Calculated properties

| crystal | system | method | remark | formation energy (charge 0, as two hydroxyls) [eV] | formation energy (charge 0, as a whole molecule) [eV] |
|---|---|---|---|---|---|
| interstitial H2O (molecular or as 2 OH) in a-In-Ga-Zn-O with In:Ga:Zn = 4:1:1 | mean over sites beside voids, Fermi level at the conduction band minimum, against water vapour | HISS | a learned potential made the glass; not checked against measurements, and a related check on crystals missed; without dispersion | -1.45 | -0.60 |